When a surface Ir atom (bonded to H and 9 Ir; level with the adsorbate-free surface's top heavy atom; one of 4 alike) beside reacted H2 (split into 2 × H (on Ir)) on bare (111)-oriented iridium surface (coverage 0.98 per nm²) is calculated with RPBE ΔSCF on r2SCAN+rVV10 geometries (remark: other products may be lower), the Ir 4f7/2 BE (vs. E_F, one-point calibration to experiment) is 60.32 eV and the ΔBE(Ir 4f7/2) vs. the substrate peak is -0.49 eV.

We ran r2SCAN ΔSCF on r2SCAN+rVV10 geometries on bare IrO2(110) (remark: its lab check passed, but had no case like this; the thin slab distorts; its calibration, in a metal, may not carry over) and found that its bulk Ir 4f7/2 binding energy (interior line, referenced to the Fermi level, calibrated to one measured line) is 61.88 eV.